Calculated properties

GdIrOsSi$_{2}$ in I$\bar{4}$m2, no. 119 by DFT (r2SCAN) => gadolinium 5d occupation number per atom 2.2, Gd 5d-band center vs. E$_{F}$ (occupied states) -3.09 eV, gadolinium 4f occupation number per atom 7.1, Gd 4f-band center vs. E$_{F}$ (occupied states) -5.13 eV, osmium 5d occupation number per atom 7.2, Os 5d-band center vs. E$_{F}$ (occupied states) -2.84 eV
GePdRhTi in I$\bar{4}$m2, no. 119 by DFT (r2SCAN) => titanium 3d occupation number per atom 2.8, Ti 3d-band center vs. E$_{F}$ (occupied states) -2.53 eV, rhodium 4d occupation number per atom 8.4, Rh 4d-band center vs. E$_{F}$ (occupied states) -3.04 eV, palladium 4d occupation number per atom 9.2, Pd 4d-band center vs. E$_{F}$ (occupied states) -4.13 eV
C$_{10}$H$_{8}$BrNO$_{2}$ in P$\bar{1}$, no. 2 by r²SCAN+rVV10 => carbon 2p occupation number per atom 2.7, DOS-weighted average of E − E$_{VBM}$ over occupied C 2p states -5.59 eV, hydrogen 1s occupation number per atom 0.6, DOS-weighted average of E − E$_{VBM}$ over occupied H 1s states -6.99 eV, oxygen 2p occupation number per atom 4.6, DOS-weighted average of E − E$_{VBM}$ over occupied O 2p states -5.76 eV
AgC$_{2}$O$_{6}$Tl in R$\bar{3}$, no. 148 by DFT (r2SCAN) => carbon 2p occupation number per atom 1.4, DOS-weighted average of E − E$_{VBM}$ over occupied C 2p states -6.95 eV, oxygen 2p occupation number per atom 4.7, DOS-weighted average of E − E$_{VBM}$ over occupied O 2p states -4.31 eV
N$_{8}$Np$_{3}$PaSr$_{4}$ in R$\bar{3}$m, no. 166 by DFT (r2SCAN) => neptunium 5f occupation number per atom 3.9, Np 5f-band center vs. E$_{F}$ (occupied states) -1.04 eV, nitrogen 2p occupation number per atom 4.1, N 2p-band center vs. E$_{F}$ (occupied states) -2.94 eV
Cr$_{3}$Cu$_{2}$S$_{8}$Ta in Pm, no. 6 by DFT (r2SCAN) => copper 3d occupation number per atom 9.7, Cu 3d-band center vs. E$_{F}$ (occupied states) -2.27 eV, chromium 3d occupation number per atom 4.8, Cr 3d-band center vs. E$_{F}$ (occupied states) -2.65 eV, tantalum 5d occupation number per atom 3.6, sulfur 3p occupation number per atom 4.6
Al$_{3}$GaSc$_{3}$ in Imm2, no. 44 by DFT (r2SCAN) => aluminum 3p occupation number per atom 2.4, Al 3p-band center vs. E$_{F}$ (occupied states) -2.82 eV
GeSe$_{3}$Sr$_{2}$ in C2/c, no. 15 by r²SCAN+rVV10 => germanium 4s occupation number per atom 1.9, DOS-weighted average of E − E$_{VBM}$ over occupied Ge 4s states -6.15 eV, germanium 4p occupation number per atom 1.9, selenium 4p occupation number per atom 5.1, DOS-weighted average of E − E$_{VBM}$ over occupied Se 4p states -1.68 eV